Calculated properties

* TiSi<sub>2</sub>(C54)(001), rearranged from the bare surface, at 7.7 adsorbed S per nm², 1.57 nm² slab cell: r²SCAN+rVV10 (remark: a rebuilt layer, which a real surface needn't reach; from a provisional projection) mean S-Si ICOHP for added S bonded to 2 Si and 1 Ti -5.30 eV, mean Si–S bond order ICOBI for added S bonded to 2 Si and 1 Ti 0.73, ⟨ICOHP⟩_S–Ti for added S bonded to 2 Si and 1 Ti -1.87 eV, mean S-Ti bond order ICOBI for added S bonded to 2 Si and 1 Ti 0.39